With LAK, we obtain for Cs4TeSeO8 (Cmmm, no. 65) (remark: doubtful: it includes the strain energy of another functional's geometry) an enthalpy of mixing ΔH_mix from the I4/mmm end members Cs2TeO4 and Cs2SeO4 of 5.685 meV atom⁻¹.